Computed values

r²SCAN+D3(BJ) gives neutral Zn_Mg (site 1 of 2) in Mg2Zn4SSe5 (P3m1, No. 156) (48-atom cell, from the pure elements) a ΔE_f of 1.24 eV.
hybrid DFT (HSE06) gives neutral V_S (next to 2 Mo and 1 W) in a sheet of ZrWMoS6 (27-atom cell, from the pure elements) (remark: doubtful: it includes the strain energy of another functional's geometry) a ΔE_f of 3.23 eV.
DFT (LDA) gives a neutral Mo vacancy in TiMoAlC (P63mc) (32-atom cell, from the pure elements) (remark: doubtful: it includes the strain energy of another functional's geometry) a ΔE_f of 3.82 eV.
hybrid DFT (HSE06) predicts that neutral V_Pd (next to 4 Cu, 4 Pd and 4 Sn) in Pd4Cu3Sn2 (C2/m, No. 12) (36-atom cell, from the pure elements) (remark: doubtful: it includes the strain energy of another functional's geometry) has a ΔE_f of 1.50 eV.
hybrid DFT (HSE06) predicts that a neutral Te vacancy (site 4 of 6) in a sheet of BiIn3Te6 (40-atom cell, from the pure elements) (remark: doubtful: it includes the strain energy of another functional's geometry) has a ΔE_f of 1.45 eV.
hybrid DFT (HSE06) gives neutral V_Ir in CaIr2Zn4 (I4/mmm, No. 139) (28-atom cell, from the pure elements) (remark: doubtful: it includes the strain energy of another functional's geometry) a ΔE_f of 1.99 eV.
vdW-DF-C09 predicts that neutral V_Se (site 1 of 6) in Cd5Hg3Se6Te2 (P1, No. 1) (32-atom cell, from the pure elements) (remark: doubtful: it includes the strain energy of another functional's geometry) has a ΔE_f of 2.23 eV.
DFT (r2SCAN) predicts that a neutral Fe-on-Mo antisite in CsFeMo2O8 (P-3) (36-atom cell, from the pure elements) (remark: not the ground state; doubtful) has a ΔE_f of 5.47 eV.